Compound; Space group; Theory; Remark; Magnetic moment [μB/atom]
Pd4Cu5Al; P-1; r2SCAN+rVV10; -; 0.0
Pt5Li2Si3; #36; r²SCAN; -; 0.0
Cd3Hg2SeS4; #119; r²SCAN; -; 0.0
Zn4Rh2Pr; #139; r²SCAN; 4f moments left out; 0.0
PtNiMn2Sb2; #160; r²SCAN; -; 1.4
Be8WGe4Si3P16; #82; r²SCAN; the magnetic order is undecided; 0.1
RuAsTe; P21/c; r²SCAN; -; 0.0
AcB6; #221; r²SCAN; -; 0.0